Calculated properties

- TaZr$_{4}$TiN$_{6}$ in P4mm: r²SCAN+D3(BJ)-ATM cell volume per atom 11 Å³/atom
- Ca2SSe in R-3m, +1.5% biaxial strain in the (0001) plane: DFT-HSE06 calculated band-gap energy 3.2 eV
- MgIn$_{2}$O$_{4}$ in P2$_{1}$/m: DFT-r2SCAN mean interatomic distance between magnesium and its 5 nearest neighbouring atoms 2.074 Å
- MgZr$_{2}$Sn in I4/mmm: DFT-HSE06 Debye temperature from elastic wave velocities 354.5 K
- Na$_{2}$CdOTe in P4/mmm: DFT-r2SCAN cell volume per atom 19 Å³/atom
- Te$_{2}$Se in R3m: MACE-MPA-0+D3(BJ) (machine-learned potential) cell volume per atom 29 Å³/atom
- Ta$_{3}$W$_{2}$Mo in P4/mmm: EAM (force field) (remark: without LO-TO splitting) top zone-centre optical mode 203 cm-1
- V$_{2}$InN in R$\bar{3}$m: DFT-r2SCAN electronic DOS in a window of about ±0.2 eV centered on the Fermi energy 0.889 states/eV per atom, mean Fermi speed 3.203 10⁵ m/s, directionally averaged bare plasma frequency 4.846 eV, intraband plasma energy for polarisation parallel to the basal plane 4.799 eV, ω$_{p}$ ∥ c 4.940 eV, bulk resistivity × MFP, directional mean 8.210 10⁻¹⁶ Ω m²